First-principles data

DD-r2SCANH gives Ba$_{4}$SSe$_{3}$ [Pmmm] a calculated band gap E$_{g}$ of 3.60 eV.

DD-PBE0 predicts that B1 SrS has a calculated band gap E$_{g}$ of 3.88 eV. In the lab, it shows a band gap of 4.1 eV (298 K).

GGA-PBEsol predicts that intermetallic CaAlGa$_{3}$ [I$\bar{4}$m2] has a calculated band gap E$_{g}$ of 0.00 eV.

HSE06 gives Ru$_{4}$GeSi [P4/mmm] (at the lattice parameters of Pt$_{4}$GeSi) a calculated band gap E$_{g}$ of 0.00 eV.